When the elementary step CH₃CH* + * → CH₃C* + H* on Rh(211) is calculated with r2SCAN+rVV10//rev-vdW-DF2 (remark: not checked against measurements; the slab's lower magnetic state isn't used), the ΔE of reaction with adsorbates at infinite separation is -0.68 eV.

When an isolated [101̄0] wire in vacuum, 0.43 nm in diameter, of Co (cobalt) (P6₃/mmc) (6 atoms per repeat, 300 K, current along the wire) is calculated with r2SCAN on rescaled PBEsol geometries (remark: not checked against measurements; a lower magnetic state may have been missed), the Sharvin conductance is 2.02 G₀, the G_ballistic/A is 1.05 ×10¹⁵ S/m², the (G_bal/A)/(G_bal/A)_bulk is 1.02, the electrical conductivity normalized to the bulk value for the same constant relaxation time is 1.58 and the ratio of majority-spin to total ballistic conductance is 74 %.

When SiH₄ on the clean C(100) (2×1) surface, dimers symmetric (coverage 0.99 per nm², intact) is calculated with RPA@PBEsol//r2SCAN+rVV10 (remark: not checked against measurements; at best metastable, as a reacted form is lower in r2SCAN+rVV10), the ΔE_ads (negative means binding) is -0.16 eV.

When an isolated neutral Cs–Hg atom pair (lowest electronic state found, spin-unrestricted) is calculated with scalar-relativistic r2SCAN, the N_α − N_β at R = 0.4 Å is 3, the N_α − N_β at R = 0.45 Å is 1, the N_α − N_β at R = 0.5 Å is 1, the N_α − N_β at R = 0.6 Å is 3, the N_α − N_β at R = 0.7 Å is 3 and the N_α − N_β at R = 0.8 Å is 5.

When the bimolecular gas-phase addition step HI + WOCl₄ → W(OH)Cl₄I is calculated with CCSD(T)//ωB97X-D3(BJ) (remark: not checked against measurements; its basis overbinds saddles with such heavy atoms, so the barrier is probably too low), the 298 K activation enthalpy for the singlet channel measured from the separated-reactant asymptote is 95.1 kJ mol⁻¹.

We ran ωB97M-V//ωB97X-D3(BJ) on the electron-induced dipolar dissociation of gaseous AuCl(NH₃) into Cl⁻ and Au(NH₃)⁺ (remark: not checked against measurements) and found that its thermochemical onset at 0 K is 7.43 eV.

When the initial uptake of HfCl4 after the inhibitor (dimethylamino)trimethylsilane (100 Pa; a full layer wherever it stays) on bare W(110) versus amorphous SiO2 with 4.1 OH per nm² (precursor at 10 Pa) is calculated with transition-state theory on optB88-vdW//r2SCAN+rVV10 (no better than guessing on published processes) (remark: r2SCAN+rVV10 missed its lab check on sticking probabilities; first steps on ideal surfaces, not a film's selectivity; one patch of a glass that a learned potential made; the slab has a lower form; this approach missed its lab check on selectivity; uptake on SiO2 may be too high; uptake on W(110) is rough), the log10 of the uptake rate ratio of W(110) to SiO₂ at 150 °C is 7.0 and the log10 of the uptake rate ratio of W(110) to SiO₂ at 250 °C is 5.7.

We ran r2SCAN + T-matrix and Boltzmann transport on Sb on Si's site in beta-Si3N4 (P63/m) (charge +1, no free-carrier scattering, 1e20 defects/cm³, 300 K, relaxation-time approximation) (remark: this method missed its lab check on dopants that give free carriers; the defect's scattering is probably a little low; may not be converged in the phonon mesh; this method makes the pure crystal's conductivity far too high) and found that its 50% accumulation frequency of the lattice thermal conductivity is 2.8 THz and its MFP below which phonons contribute 50% of the lattice thermal conductivity is 160 nm.

When an O atom (bonded to 1 In, 1 Ga and 2 Zn; 2.55 Å from the defect) at an O vacancy (charge +2; the missing O was bonded to 2 In, 1 Ga and 1 Zn; nearest metals Zn at 2.2 Å, In at 2.5 Å, In at 2.6 Å, Ga at 3.0 Å and Ga at 3.3 Å) in underdense amorphous InGaZnO₄ of density 5.53 g/cm³ is calculated with HSE06 on r2SCAN geometries (remark: such values missed their lab check; a learned potential made the glass; includes a lasting rearrangement of the glass), the nuclear quadrupole coupling constant C_Q of ¹⁷O is -3.53 MHz.

When the exchange of a solute In atom with a neighboring Ru vacancy in Ru (ruthenium) (P6₃/mmc) (2.64 Å jump with fractional vector 0.33, 0.67, 0.5) is calculated with RPBE + a wind-force scattering model (remark: the same calculation in r2SCAN missed its lab check; its sign is often wrong in transition metals), the electron-wind coefficient K = Z*_wind ρ for current along the jump (negative for a push along the electron flow) is 72 μΩ·cm.

When a Zn atom (bonded to 3 O; to 4 O without the defect; 2.39 Å from the defect) at an O vacancy holding one H (charge +1; as H on metal; the missing O was bonded to 4 Zn; nearest metals Zn at 1.7 Å, Zn at 2.0 Å, Zn at 2.4 Å, Zn at 2.6 Å and Zn at 3.4 Å) in a-In-Zn-O (cation ratio In:Zn = 1:3) is calculated with r2SCAN (remark: not checked against measurements; a learned potential made the glass; includes a lasting rearrangement of the glass; without the cell's charged background, about 0.2 eV higher per unit of positive charge; with the core hole its sign may differ), the initial-state Zn 1s core-level shift (CLS) from the mean Zn binding energy in the defect-free film is 0.67 eV and the Zn 1s binding energy shift in the initial-state approximation, relative to the same atom without the defect is 0.81 eV.

When the (211) surface plane of NiAl (nickel monoaluminide) (Pm3̄m) (16.3 Å slab, relaxed in the 1×1 cell, cut between atomic planes 1.17 Å apart, with Ni and Al outermost on both sides, for the Al atom 0.99 Å below the outermost atom) is calculated with r2SCAN, the out-of-plane displacement Δz from the bulk site (positive outward) is 0.13 angstrom, the magnitude of the lateral shift from the unrelaxed bulk position is 0.05 angstrom, the QTAIM atomic charge is 1.74 e and the shortest aluminum-nickel distance is 2.376 angstrom.

When a Zn atom (bonded to 4 O; 2.87 Å from the defect) at an O vacancy holding two H (charge 0; as two H on metals; the missing O was bonded to 2 In and 1 Zn; nearest metals Zn at 1.9 Å, In at 2.0 Å, In at 2.1 Å, In at 3.1 Å and In at 3.4 Å) in a-In-Zn-O (cation ratio In:Zn = 1:1) is calculated with r2SCAN (remark: not checked against measurements; a learned potential made the glass; includes a lasting rearrangement of the glass; with the core hole its sign may differ), the initial-state Zn 1s core-level shift (CLS) from the mean Zn binding energy in the defect-free film is 0.03 eV and the Zn 1s binding energy shift in the initial-state approximation, relative to the same atom without the defect is 0.07 eV.

When a complex of a substitutional zinc impurity and the vacancy in silicon-I (charge -2, spin 1, about C3v symmetry) is calculated with HSE06, the net unpaired spin on all silicon atoms combined is 1.99 electrons and the net unpaired spin on all zinc atoms combined is 0.01 electrons.

When the etch step (*O)3Si(CH3) + HF(g) + HF(g) → (*O)2SiF(CH3) + *OH + HF(g) (HF breaking the Si-O back bond, with a second HF as the proton's relay) on a-SiO₂ surface at a coverage of 4.1 Si-CH₃ nm⁻² (at the Si that starts bonded to O at 1.61, O at 1.64, O at 1.66 and C at 1.84 Å, whose 1.66 Å bond breaks, 1.45 nm² cell) is calculated with HSE06-D3(BJ)//r2SCAN+rVV10 with a ωB97M-V cluster correction (remark: r2SCAN+rVV10 missed its lab check on barriers; may include the release of crowding strain; one patch of a glass that a learned potential made; one site of one small amorphous model), the activation energy from the adsorbed state is 1.14 eV, the energy of the transition state with respect to the infinitely separated reactants is 0.30 eV and the reverse activation energy relative to the adsorbed products is 2.22 eV.

When the gas-phase reaction CH3C(CH2)NC(CH3)NCCH2 → CH3C(CH2)NCCH2 + CH2CNH is calculated with PBE0-D3(BJ), the TS imaginary mode frequency (absolute value) is 291 1/cm, the C–H distance in the transition state, breaking bond is 1.176 angstrom, the C–N distance in the transition state, breaking bond is 2.765 angstrom and the N-H separation at the saddle point for the nascent bond is 1.628 angstrom.

When LaIrGe (I41md) (r2SCAN structure) is calculated with HSE06 + Boltzmann transport with a constant relaxation time (remark: the same calculation in r2SCAN missed its lab check on Hall coefficients for a constant mean free path), the 295 K ordinary Hall coeff. (low field, B along a, − for electrons, + for holes) is 5.61 ×10⁻¹⁰ m³/C, the initial slope dρ_H/dB of the ordinary Hall resistivity at 295 K for B ∥ c (negative if electron-like) is -2.48 ×10⁻¹⁰ m³/C and the direction-averaged ordinary low-field Hall coefficient R_H at 295 K (negative for electrons) is 2.92 ×10⁻¹⁰ m³/C.

When Cr on Ge's site in diamond-cubic Ge (Fd-3m) is calculated with r2SCAN with HSE06 band edges (remark: an unsure finite-size correction; unreliable, as a larger cell changes the relaxation energy greatly; this method missed its lab check on levels), the average phonon energy for electron capture in charge state 0 is 21 meV.

When an O atom (bonded to 1 In, 1 Ga and 1 Zn; 3.65 Å from the defect) at an O vacancy (charge 0; the missing O was bonded to 2 In and 2 Zn; nearest metals In at 1.7 Å, In at 2.2 Å, Zn at 2.2 Å, Zn at 2.6 Å and In at 3.4 Å) in non-crystalline In–Ga–Zn oxide with [In]:[Ga]:[Zn] = 4:2:3 is calculated with LAK on r2SCAN geometries (remark: such values missed their lab check; a learned potential made the glass), the nuclear quadrupole coupling constant C_Q of ¹⁷O is 3.71 MHz.

When Al–ligand bond scission on Al-terminated Al₃Ti(110) (Al(N(CH₃)₂)Br₂* → AlBr₂* + N(CH₃)₂*) is calculated with RPBE//rev-vdW-DF2 (remark: this method puts whole depositions too far uphill), the ΔE of reaction with adsorbates at infinite separation is 0.12 eV.

We ran rev-vdW-DF2 on solid Zr(C4H9Se)2(C5H5)2 (C4H9Se has SMILES CC(C)(C)[Se-]) (molecular crystal, space group P41212, 4 formula units per primitive cell) (remark: this method missed its lab check on differences between like compounds; this functional's sublimation energies depend on the pseudopotentials) and found that its magnitude of the static lattice energy (vibrations neglected) is 141.9 kJ mol⁻¹, its solid-to-gas enthalpy change at 298 K is 136.4 kJ mol⁻¹, its cohesive energy of the crystal relative to unrelaxed molecules is 152.3 kJ mol⁻¹ and its energy change on relaxing an isolated molecule from its crystal geometry is -10.4 kJ mol⁻¹.

We ran HSE06 on carbon in an interstitial position in alpha-arsenic tritelluride (remark: a lower state may be missing; spin-orbit coupling matters here, and is left out; this method missed its lab check) and found that its (+/0) charge transition level above the VBM is 0.49 eV and its (+/0) charge transition level below the CBM is 0.27 eV.

We ran r2SCAN+rVV10 on polar orthorhombic (Pca21) HfO2 with Y on 12.5% of the cation sites and compensating vacancies on 3.12% of the O sites ((001) film at 0% biaxial strain, one quasi-random Hf28Y4O62 cell) (remark: not checked against measurements) and found that its lattice parameter a is 5.244 angstrom, its b-axis lattice constant is 5.057 angstrom and its c lattice parameter is 5.110 angstrom.

When Al₃V (vanadium trialuminide) (I4/mmm) (0.2 at.% excess V, D022 structure) is calculated with RPBE + transition-state theory with r2SCAN vibrations (remark: the same calculation in r2SCAN missed its lab check on diffusion in compounds; uses lower magnetic states in which it wasn't relaxed; a lower path may exist), the E_a of the formula-unit net-transport diffusivity (not tracer) at 300 °C, ⊥ c is 2.15 eV, the log10 of the mass-transport (not tracer) diffusion coefficient of whole formula units in cm²/s at 100 °C in the basal plane is -32.4, the log10 of the mass-transport (not tracer) diffusion coefficient of whole formula units in cm²/s at 300 °C in the basal plane is -22.3 and the log10 of the mass-transport (not tracer) diffusion coefficient of whole formula units in cm²/s at 400 °C in the basal plane is -19.5.

When the gas-phase DEA channel Ga(NH₂)₂ + e⁻ → Ga(NH₂) + NH₂⁻ is calculated with PBE0-D3(BJ)//ωB97X-D3(BJ) (remark: not checked against measurements), the thermochemical onset at 0 K is 1.10 eV.

We ran r2SCAN+rVV10 on acetic acid adsorbed on 4H-SiC(0001), with one H on each top Si atom (coverage 1.02 per nm², intact) and found that its shortest nonbonded O···H distance between adsorbate O and surface H is 2.76 angstrom, its largest C-H bond length change upon adsorption is 0.006 angstrom, its largest C-O bond length change upon adsorption is 0.002 angstrom and its largest O-H bond length change upon adsorption is 0.001 angstrom.

When an isolated [100] wire in vacuum, 0.62 nm in diameter, of W (tungsten) (Im3̄m) (6 atoms per repeat) is calculated with PBEsol on rescaled r2SCAN geometries (remark: not checked against measurements), the formation energy per atom relative to the parent bulk crystal at 0 K is 2.395 eV atom⁻¹ and the (E − E_bulk)/A at 0 K (A the nominal surface area) is 3.76 J/m2.

When the gas-phase DEA pathway of W(CO)₄(PF₃) with W(CO)₄⁻ as the ionic fragment and PF₃ as the neutral fragment is calculated with r2SCAN-D4//ωB97X-D3(BJ) (remark: not checked against measurements), the thermochemical onset at 0 K is -0.33 eV.

We ran RPBE//r2SCAN+rVV10 on the removal of one surface atom as MoOF4(g) on Mo(110) with 21.5 × 10¹⁴ F atoms/cm² adsorbed onto its 0.5 ML (2×1) phase of threefold-hollow O (1.12 nm² cell) (remark: not checked against measurements; a rebuilt layer, which a real surface needn't reach; an upper bound) and found that its E_removal (easiest site found, any ligands from the surface) is 0.59 eV.

We ran ωB97M-V/C-PCM//B3LYP-D4 on tin–oxygen bond rupture by the combined action of HF and H₃O⁺ in water for the Sn(OH)₃–OSi(OH)₃ cluster representing tin silicate (3 further explicit waters, etchant at 1 mol/L, its parts already together, a path on which the metal first binds the new group) (remark: this method missed its lab check; the metal has fewer neighbors than in many solids, so may react far more easily than its film; the metal may hold too few waters; ωB97M-V's barriers on metals are below measured ones; forms with a further bridge, which can be much lower, were left out) and found that its overall free-energy barrier ΔG‡ (25 °C, largest climb from the reactants or any earlier minimum) is 90.2 kJ mol⁻¹ and its log₁₀(k_TST/s⁻¹) per bond (25 °C, [preassociated etchant] = 1 M) is -3.0.

When titanium-site molybdenum in TiTaN₂ (I4₁/amd) (an ordered alloy) is calculated with r2SCAN (remark: not checked against measurements), the defect formation energy of dissolved Mo, chemical potentials fixed by bulk Mo and bulk Ti is 3.03 eV.

When gaseous ZnH(SiMe3) (name: hydrido(trimethylsilyl)zinc) is calculated with binary-encounter-Bethe (BEB) theory on Hartree-Fock orbitals with an ωB97M-V threshold (remark: not checked against measurements), the σ_max (total electron-impact ionization) is 15.7 Å² and the electron energy at the ionization cross section maximum is 70 eV.